{"compound": "ZnCdSr2O2Te2", "space_group": "P3m1, #156", "method": "HSE", "D_calc [g cm⁻³]": 5.359, "average distance from each atom to its closest neighbor [angstrom]": 2.314, "length of lattice vector a [angstrom]": 4.228, "unit cell dimension c [angstrom]": 12.82, "avg. NN distance at the Te site (3 neighbors) [angstrom]": 2.730}